Compound	Symmetry	Case	Method	Remark	Result
HfV3Si4	Pmm2	+1% biaxial strain in the (100) plane	PBE	-	volume 14.5 Å³ per atom
Ca<sub>2</sub>PbBr<sub>6</sub>	P-3m1, trigonal	-	SevenNet-0 (machine-learned potential)	-	elastic constant C44 17.93 GPa
Rh<sub>2</sub>PtNi	P3m1, trigonal	-	LDA	-	net moment 0.17 μB per atom
BiAsSeTe<sub>2</sub>	R3m, rhombohedral	-	LDA	-	lowest optical phonon at the zone centre (negative if imaginary) 50.03 cm⁻¹
GaAlO<sub>3</sub>	R32, rhombohedral	under biaxial strain of -1.2% in the (10-10) plane	PBE	-	volume 9.3 Å³ per atom
HfZrGeSiO<sub>8</sub>	I-4, tetragonal	under biaxial strain of +1.6% in the (001) plane	r²SCAN	-	calculated smallest direct gap 4.489 eV
Y<sub>2</sub>PBrCl<sub>2</sub>	Pmmm, orthorhombic	-	PBE	-	density of states within about 0.2 eV of the Fermi level 0.252 states/eV per atom
Sn<sub>3</sub>As<sub>4</sub>	P6<sub>3</sub>/m, hexagonal	-	SCAN	-	density of states within about 0.4 eV of the Fermi level 0.241 states/eV per atom
BP	Fm-3m	-	WC	-	density of states within about 0.2 eV of the Fermi level 0.375 states/eV per atom; mean Fermi velocity 10.94 10⁵ m/s; energy relative to the wurtzite structure 1003 meV/atom
LuV<sub>4</sub>Fe<sub>4</sub>Al<sub>4</sub>	I4/mmm, tetragonal	-	PBE	-	net moment 0.39 μB per atom
ZrRe<sub>2</sub>O<sub>8</sub>	-	sheet	PBEsol	-	calculated band gap 0.00 eV
zinc silicon nitride	R3m, rhombohedral	under biaxial strain of -1.6% in the (0001) plane	PET-OMAD-S (machine-learned potential)	-	lowest optical phonon at the zone centre (negative if imaginary) 141.7 cm⁻¹
Sb2S3	-	sheet, +2% uniaxial strain in its plane, at right angles to a shortest lattice vector, other dimensions held	HSE06	-	calculated smallest direct gap 2.062 eV
NaV<sub>2</sub>O<sub>5</sub>	Cmcm, orthorhombic	-	PBE	doubtful: it includes the strain energy of another functional's geometry	energy of formation -2.32 eV per atom
Ge3Si11	Imm2	-1.5% uniaxial strain along [100]	PBEsol	-	energy relative to the unstrained cell 2.309 meV/atom; uniaxial stress, positive in tension -2.379 GPa
Hg<sub>2</sub>ZnS<sub>2</sub>Se	I-4m2, tetragonal	-	PBEsol	-	lattice constant a 4.066 Å; lattice constant c 17.63 Å; density 6.946 g/cm³; mean distance to the nearest neighbour 2.468 Å